Simulation summary

Calculations on the amorphous phase of Ta60Si15C25 (liquid-quenched, without atomic vibrations) with r2SCAN + Kubo-Greenwood on PBEsol geometries (remark: this method missed its lab check on glasses; some light atoms bonded to each other; a learned potential made the glass) yield a residual resistivity of 187 uOhm cm.

With LDA + Kubo-Greenwood on PBEsol geometries, we obtain for randomly placed Ar atoms on Sc sites in Al3Sc (Pm-3m) (5.8 per 100 lattice sites, or 23% of the Sc sites, atoms at rest, averaged over directions) (remark: over 15% unsure, as the sampled cells differ; many defects may have changed form on relaxing) a residual resistivity ρ_0 of 73.2 uOhm cm and a residual resistivity per unit defect concentration of 13 μΩ cm per % of sites.

Calculations on random substitution of zirconium by molybdenum in ZrN (zirconium(III) nitride) (No. 225) (Zr-site fraction 24%, overall site fraction 12.0/100, no phonons, direction-averaged) with PBEsol + Kubo-Greenwood yield a residual resistivity ρ_0 of 201 uOhm cm and a residual resistivity per unit defect concentration of 17 μΩ cm per % of sites.

With r2SCAN + Kubo-Greenwood on PBEsol geometries, we obtain for the amorphous phase of Ru36Ta24N40 (liquid-quenched, without atomic vibrations) (remark: this method missed its lab check on glasses; the true value may be far higher, owing to localization; its elements have begun to separate, so it may depend on the cell's size; a learned potential made the glass) a residual resistivity of 302 uOhm cm.

Calculations on random substitution of nitrogen by sulfur in TiN (titanium(III) nitride) (No. 225) (N-site fraction 6%, overall site fraction 2.9/100, no phonons, direction-averaged) with r2SCAN + Kubo-Greenwood on PBEsol geometries yield a residual resistivity ρ_0 of 19.7 uOhm cm and a residual resistivity per unit defect concentration of 6.8 μΩ cm per % of sites.

Calculations on amorphous Ti60W15N25 (melt-quenched, atoms at rest) with r2SCAN + Kubo-Greenwood on PBEsol geometries (remark: this method missed its lab check on glasses; a learned potential made the glass) yield a residual resistivity of 200 uOhm cm.

With r2SCAN + Kubo-Greenwood on PBEsol geometries, we obtain for randomly distributed La vacancies in Al2 La1 (No. 227) (La-site fraction 18%, overall site fraction 5.9/100, no phonons, direction-averaged) a residual resistivity ρ_0 of 101 uOhm cm and a residual resistivity per unit defect concentration of 17 μΩ cm per % of sites.

With r2SCAN + Kubo-Greenwood on PBEsol geometries, we obtain for amorphous Ru36W54C10 (melt-quenched, atoms at rest) (remark: this method missed its lab check on glasses; a learned potential made the glass) a residual resistivity of 136 uOhm cm.

Calculations on random substitution of silicon by tin in NiSi (nickel monosilicide) (No. 62) (Si-site fraction 24%, overall site fraction 12.0/100, no phonons, direction-averaged) with PBEsol + Kubo-Greenwood yield a residual resistivity ρ_0 of 28.4 uOhm cm and a residual resistivity per unit defect concentration of 2.4 μΩ cm per % of sites.

With r2SCAN + Kubo-Greenwood on PBEsol geometries, we obtain for amorphous Ti60N15O25 (melt-quenched, atoms at rest) (remark: this method missed its lab check on glasses; a learned potential made the glass) a residual resistivity of 259 uOhm cm.

With r2SCAN + Kubo-Greenwood on PBEsol geometries, we obtain for randomly placed Sn atoms on Al sites in CuAl2 (I4/mcm) (24.8 per 100 lattice sites, or 37% of the Al sites, atoms at rest, averaged over directions) a residual resistivity ρ_0 of 10.7 uOhm cm and a residual resistivity per unit defect concentration of 0.43 μΩ cm per % of sites.

Calculations on antisite disorder in Co2Si (Pnma) (long-range order parameter 0.51, where 1 is ordered and 0 random, begun with parallel moments, atoms at rest, averaged over directions, two spin channels in parallel) with PBEsol + Kubo-Greenwood (remark: not checked against measurements; may be somewhat high, as the method gives the perfect crystal a resistivity too; spin mixing could raise it; unreliable and perhaps mostly an artifact, as the method gives even the perfect crystal a sizable resistivity; the host has few or slow carriers, so it may be off severalfold; any ferromagnetism of this host is weak, and may not be real; a cell changed shape, which a film might not allow) yield a residual resistivity ρ_0 of 133 uOhm cm.